Computed values

Task: estimate the rev-vdW-DF2 result for a neutral Mg vacancy (12-fold site) in SrMg6Au4 in P-6m2 (33-atom cell, from the pure elements) (remark: doubtful: it includes the strain energy of another functional's geometry).
Answer: E_f 1.32 eV

Task: estimate the AM05 result for Al₄Ni₃Ru in Cmmm, orthorhombic.
Answer: density of states N(E) averaged over approximately E_F ± 0.4 eV 0.471 states/eV per atom

Task: estimate the LDA result for Mg5Ni in P-62m.
Answer: density of states N(E) averaged over approximately E_F ± 0.4 eV 0.433 states/eV per atom

Task: estimate the PBEsol result for Sn₂Ni₃CuSb(010) in Cm, monoclinic (4.0-Å-thick slab).
Answer: mean nearest-neighbour distance 2.459 Å, separation of the film's two opposite outermost atomic planes 3.557 Å and minimum interatomic distance 2.385 Å

Q: What does HSE06+D3(BJ) give for a nanosheet of PtSn₂NbS₈ in P2/m, monoclinic (1-layer slab) (remark: doubtful)?
A: The density of states N(E) averaged over approximately E_F ± 0.2 eV is 0.198 states/eV per atom.

Q: What does HSEsol give for a nanosheet of NiFeSe₄ in C2/m, monoclinic (N = 2 layers) (remark: doubtful: this k-mesh is coarse for a metal)?
A: The work function φ is 5.30 eV.

Task: estimate the PBEsol+U result for Zn₃Hg₂SeTe₄(112̄0) in R3m, rhombohedral (8.7-Å-thick slab) (remark: doubtful: it includes the strain energy of another functional's geometry).
Answer: surface energy σ 0.24 J m⁻²

Q: What does PBEsol give for AlGaCu₄TiSc in P4/mmm, tetragonal?
A: The density of states N(E) averaged over approximately E_F ± 0.4 eV is 0.318 states/eV per atom.

Q: What does PET-MAD-S 1.6 (machine-learned potential) give for PdLaSb₂(100) in P4/nmm, tetragonal (6.7-Å-thick slab)?
A: The surface energy σ is 0.87 J m⁻².

Task: estimate the PBEsol result for SnAgAsTe₃ in P2₁/m, monoclinic.
Answer: modulus of rigidity (Hill average) 18.31 GPa, Young's modulus (Voigt–Reuss–Hill average) 47.40 GPa and Poisson's ratio (Hill) 0.294

Q: What does HSE06+D3(BJ) give for a nanosheet of VHfS₂Se₂ in Cm, monoclinic (1-layer slab)?
A: The calculated energy band gap is 0.00 eV.

Q: What does PBEsol give for Hᵢ× in UCaLiF₈ in I4̄, tetragonal (supercell of 33 atoms)?
A: The largest host-atom relaxation distance is 0.543 Å.

Task: estimate the M06 result for PbLi₂K₂O₄ in C2/m, monoclinic.
Answer: calculated width of the largest electronic gap close to E_F 3.945 eV and calculated occupied-unoccupied gap 3.945 eV

Task: estimate the HSE06 result for CuAu₄(101) in I4/mmm, tetragonal (5.7-Å-thick slab).
Answer: calculated energy band gap 0.00 eV

Task: estimate the LDA result for a sheet of MgSn3O4 in C2/m (2 layers).
Answer: CBM depth below vacuum 3.10 eV

Q: What does AM05 give for Al₂In₃P₃Sb₂(112̄0) in R3m, rhombohedral (6.3-Å-thick slab)?
A: The CBM depth below vacuum is 4.46 eV.